Within r2SCAN, CsSrWNbO6 (space group F-43m) is found to have a D_calc of 7.399 g/cc, an average nearest-neighbour interatomic distance of 2.176 Å, an a of 8.106 Å and a mean Cs-site bond distance (CN = 12) of 2.866 Å.
Au3In (space group P-3m1) was studied in PET-MAD-S 1.6 (machine-learned potential) (remark: doubtful: it relaxed to a cell whose proportions differ from the given one's by over 8%), where its ΔHf equals -0.04 eV atom⁻¹.
Within mBJ, PbSrTi2O6 (space group P4/mmm) (same cell size and shape as BaSrTi2O6) is found to have a computed energy band gap of 2.15 eV. As measured, Pb0.5Sr0.5TiO3 (alloy) has an optical gap of 3.55 eV (film).
Within PET-MAD-S 1.6 (machine-learned potential), In4NPAs2 (space group P-42m) is found to have a polycrystalline shear modulus in the Voigt-Reuss-Hill approximation of 28.88 GPa, a Hill-averaged Young's modulus of 76.46 GPa, an elastic stiffness constant C11 of 97.06 GPa, an elastic stiffness constant C12 of 60.02 GPa, an elastic stiffness constant C13 of 59.26 GPa and an elastic stiffness constant C33 of 99.35 GPa.
In2Ga3Al3N8 (space group Cm) (+1% strain applied along the [001] axis) was studied in PBE, where its a equals 21.93 Å, its b-axis lattice constant equals 3.253 Å, its lattice constant c equals 5.754 Å, its D_calc equals 5.289 g/cc, its average nearest-neighbour interatomic distance equals 1.950 Å and its shortest In–X distance (X in the first shell) equals 2.107 Å.
Within PBEsol, In3AlAs4 (space group Pmmm) (same cell size and shape as In3AlSb4) is found to have an average nearest-neighbour interatomic distance of 2.937 Å and a mean As-site bond distance (CN = 8) of 3.063 Å.
Within PBE, YGa2N3 (space group P-3m1) is found to have a lowest zone-center optical phonon frequency (negative if imaginary) of -163.9 cm⁻¹, an average ε∞ of 9.870 and a long-wavelength index of refraction (isotropic average) of 3.142.
Within GFN1-xTB (tight binding), Ag2ClI (space group R-3m) is found to have a lowest zone-center optical phonon frequency (negative if imaginary) of 60.80 cm⁻¹.